According to optB88-vdW, Ba3SrBiSb [Pmmm] (2 + 2 superlattice) has a formation energy of -0.90 eV/atom.

According to optB88-vdW, SrCaN [P2/m] (1 + 1 superlattice) has a formation energy of -0.83 eV/atom.

According to HSE06@PBE, a two-dimensional (2D) nanosheet of Bi2Se2Te has a calculated band gap of 1.67 eV.

At the PET-OMAD-S+D3(BJ) (machine-learned potential) level, SnCl4 [P2/c] shows a volume of 25.1 Å³/atom.